Simulation summary

GGA-PBEsol run on TiRhSi (space group Pnma) finished: formation energy from the elements = -1.03 eV per atom
HSE06 hybrid DFT run on Mg3CuAl3Ge2 (space group P-62m) finished: formation energy from the elements = -0.18 eV per atom
MACE-MPA-0 (machine-learned potential) run on Ba6ZnHg2In3 (space group Immm) finished: formation energy from the elements = -0.41 eV per atom
r2SCAN meta-GGA run on KRh2P2 (space group I4/mmm) finished: formation energy from the elements = -0.85 eV per atom
rSCAN run on Mg2Cd2HgS5 (space group Cm) (remark: doubtful: it includes the strain energy of another functional's geometry) finished: formation energy from the elements = -1.02 eV per atom
r2SCAN meta-GGA run on Ni6Sn4InBi (space group Amm2) finished: formation energy from the elements = -0.16 eV per atom
r2SCAN meta-GGA run on Cu4Ge2SeSTe4 (space group Cm) finished: formation energy from the elements = -0.17 eV per atom
HSE06+D3(BJ) run on ZrTiSnS6 (space group R3), nanosheet, 1 layer (remark: doubtful: it includes the strain energy of another functional's geometry) finished: formation energy from the elements = -1.13 eV per atom
MACE-MPA-0 (machine-learned potential) run on Ti2Ni2GeSi (space group Pmc21) finished: formation energy from the elements = -0.76 eV per atom
HSE06 hybrid DFT run on beryllium diphosphide (space group P2_1/c) finished: formation energy from the elements = -0.41 eV per atom
r2SCAN+D3(BJ)-ATM run on Zr2PdGe2 (space group P4/mbm) finished: formation energy from the elements = -0.86 eV per atom
GGA-PBEsol run on W4IrRh3Ni16 (space group P-43m) finished: formation energy from the elements = -0.11 eV per atom
PET-OMAD-S (machine-learned potential) run on Mo2As3 (space group C2/m) finished: formation energy from the elements = -0.30 eV per atom
GGA-PBEsol run on MgYAu2 (space group P4/mmm) finished: formation energy from the elements = -0.75 eV per atom
PET-OMAD-S (machine-learned potential) run on Nb2Al3Pt3 (space group Pmmn) finished: formation energy from the elements = -0.57 eV per atom
DFT-LDA run on NbV2B6 (space group R-3m) (remark: doubtful: it includes the strain energy of another functional's geometry) finished: formation energy from the elements = -0.74 eV per atom
r2SCAN+D3(BJ) run on ZrSe2Cl2 (space group C2/m) finished: formation energy from the elements = -1.57 eV per atom
GGA-PBEsol run on CoPtNi5 (space group R3m) finished: formation energy from the elements = 0.05 eV per atom
r2SCAN+D3(BJ) run on Na2PtI6 (space group R-3), sheet, 1 layer finished: formation energy from the elements = -0.93 eV per atom
GGA-PBEsol run on NbPtCu3Ni (space group R3m) finished: formation energy from the elements = -0.23 eV per atom
GGA-PBEsol run on Cu2Ga4S6IBr (space group P1) (remark: doubtful: it relaxed to a cell whose proportions differ from the given one's by over 8%) finished: formation energy from the elements = -0.65 eV per atom
r2SCAN meta-GGA run on Al2PSb (space group Pmc2_1) finished: formation energy from the elements = -0.44 eV per atom
PET-MAD-S 1.6 (machine-learned potential) run on orthorhombic indium monosulfide finished: formation energy from the elements = -0.72 eV per atom; vs measured: formation enthalpy = -0.716 eV/atom (298 K)
GGA-PBEsol run on Hf2RhZn (space group P4/mmm) finished: formation energy from the elements = -0.52 eV per atom